Task: estimate the r2SCAN + defect scattering theory result for off-center substitutional C at the Al site in NiAl3 (Pnma) (the 8d Al site) (remark: not checked against measurements; another form has nearly the same energy).
Answer: Δρ0,avg/c in the dilute limit 33.7 μΩ cm per at.%, specific residual resistivity along the a axis (dilute limit) 35.2 μΩ cm per at.%, dilute-limit defect resistivity per at.% for current along b 28.0 μΩ cm per at.% and specific residual resistivity along the c axis (dilute limit) 38.0 μΩ cm per at.%

Q: What does r2SCAN + defect scattering theory give for an O–vacancy defect pair (O_{i}–Vac_{Al}) in YAl2 (Fd-3m) (remark: not checked against measurements)?
A: The specific residual resistivity (dilute limit) is 46.5 μΩ cm per at.%.

Q: What does RPBE + defect scattering theory give for Cl at a vacancy of Cu near Cu on Al's site in AlCu (C2/m) (one Al(2d) atom replaced, β of 125°) (remark: not checked against measurements)?
A: The Δρ0,avg/c in the dilute limit is 25.5 μΩ cm per at.%.

Task: estimate the LAK + defect scattering theory result for O at a vacancy of Pt near Pt on Si's site in PtSi (Pnma) (remark: not checked against measurements; the crystal distorts easily, so it may depend on the cell; may depend on the cell's size).
Answer: Δρ0,avg/c in the dilute limit 54.2 μΩ cm per at.%

Q: What does RPBE + defect scattering theory give for interstitial O next to a vacancy of Al in Al3Sc (Pm-3m) (in a hole beside the vacant site) (remark: not checked against measurements)?
A: The specific residual resistivity (dilute limit) is 19.2 μΩ cm per at.%.

Q: What does RPBE + defect scattering theory give for Hf on Si's site near Si on Co's site in CoSi2 (Fm-3m) (remark: not checked against measurements)?
A: The specific residual resistivity (dilute limit) is 16.5 μΩ cm per at.%.

Task: estimate the LAK + defect scattering theory result for a C–vacancy defect pair (C_{i}–Vac_{Si}) in PdSi (Pnma) (remark: not checked against measurements; another form may be the real one; only metastable, as the same atoms are lower as a pair).
Answer: Δρ0,avg/c in the dilute limit 36.9 μΩ cm per at.%

Task: estimate the LAK + defect scattering theory result for a W–vacancy defect pair (W_{i}–Vac_{Si}) in NiSi2 (Fm-3m) (in a hole beside the vacant site) (remark: not checked against measurements; the real crystal may never be dilute in its defects).
Answer: specific residual resistivity (dilute limit) 32.9 μΩ cm per at.%

Task: estimate the LAK + defect scattering theory result for off-center Cl on Lu's site in LuSi (Cmcm) (remark: not checked against measurements; another form may be the real one).
Answer: Δρ0,avg/c in the dilute limit 70.8 μΩ cm per at.%

Task: estimate the PBEsol + defect scattering theory result for the rearranged defect that began as C on Al's site in Al4Ca (I4/mmm) (begun on the 4d Al site) (remark: not checked against measurements; a host atom left its site as it relaxed; may depend on the cell's size).
Answer: Δρ0,avg/c in the dilute limit 59.4 μΩ cm per at.%

Task: estimate the RPBE + defect scattering theory result for a N–vacancy defect pair (N_{i}–Vac_{Ti}) in Ti5Si3 (P63/mcm) (vacancy on the 6g Ti site, in a hole beside the vacant site) (remark: not checked against measurements; only the initial slope, as a whole at.% may add far less; probably only metastable against splitting into two defects).
Answer: Δρ0,avg/c in the dilute limit 87.3 μΩ cm per at.%

Task: estimate the r2SCAN + defect scattering theory result for interstitial C next to a vacancy of Sc in Al2Sc (Fd-3m) (remark: not checked against measurements; a host atom left its site as it relaxed; only metastable, as the same atoms are lower as a pair).
Answer: specific residual resistivity (dilute limit) 56.4 μΩ cm per at.%

Q: What does LAK + defect scattering theory give for a single additional Si atom in RhSi (P213) (Rh-site kick-out, with the displaced Rh kept in the cell) (remark: not checked against measurements; only the initial slope, as a whole at.% may add far less; may not be converged with the cell's size; a host atom left its site as it relaxed)?
A: The specific residual resistivity (dilute limit) is 650 μΩ cm per at.%.

Task: estimate the PBEsol + defect scattering theory result for the defect formed when C substituted on the Pt site rearranges in Pt2Si (I4/mmm) (remark: not checked against measurements; a host atom left its site as it relaxed).
Answer: Δρ0,avg/c in the dilute limit 20.7 μΩ cm per at.%

Q: What does RPBE + defect scattering theory give for a N–vacancy defect pair (N_{i}–Vac_{Al}) in Al3Pd2 (P-3m1) (Al vacancy at Wyckoff 1a) (remark: not checked against measurements; only metastable, as the same atoms are lower as a pair)?
A: The Δρ0,avg/c in the dilute limit is 38.6 μΩ cm per at.%.

Q: What does RPBE + defect scattering theory give for a N–vacancy defect pair (N_{i}–Vac_{Si}) in HfSi2 (Cmcm) (vacancy on the 4c Si site whose nearest neighbor is Si at 2.58 Å, in a hole beside the vacant site) (remark: not checked against measurements)?
A: The Δρ0,avg/c in the dilute limit is 72.3 μΩ cm per at.%.

Q: What does LAK + defect scattering theory give for a C–vacancy defect pair (C_{i}–Vac_{Ir}) in Ir (Fm-3m)?
A: The specific residual resistivity (dilute limit) is 5.56 μΩ cm per at.%.

Q: What does r2SCAN + defect scattering theory give for a N–vacancy defect pair (N_{i}–Vac_{Al}) in TiAl3 (I4/mmm) (D0_22 phase, vacant Al 4d site) (remark: not checked against measurements)?
A: The Δρ0,avg/c in the dilute limit is 25.0 μΩ cm per at.%, the specific residual resistivity along the a axis (dilute limit) is 25.0 μΩ cm per at.% and the specific residual resistivity along the c axis (dilute limit) is 25.0 μΩ cm per at.%.

Task: estimate the r2SCAN + defect scattering theory result for an O–vacancy defect pair (O_{i}–Vac_{Al}) in LuAl3 (Pm-3m) (in a hole beside the vacant site) (remark: not checked against measurements; another form may be the real one).
Answer: specific residual resistivity (dilute limit) 18.6 μΩ cm per at.%

Task: estimate the PBEsol + defect scattering theory result for a N–vacancy defect pair (N_{i}–Vac_{Al}) in Mo3Al8 (C2/m) (Al(4i) vacancy, first neighbor Al at 2.68 Å, β = 101°) (remark: not checked against measurements; only the initial slope, as a whole at.% may add far less).
Answer: Δρ0,avg/c in the dilute limit 1390 μΩ cm per at.%

Q: What does RPBE + defect scattering theory give for a C–vacancy defect pair (C_{i}–Vac_{Zr}) in AlZr (Cmcm) (remark: not checked against measurements; only metastable, as the same atoms are lower as a pair)?
A: The Δρ0,avg/c in the dilute limit is 51.8 μΩ cm per at.%.